First-principles data

Within r2SCAN, rhombohedral Au2 Sn1 U1 in R-3m, no. 166 is found to have a magnetic moment of 0.0 Bohr magnetons per atom.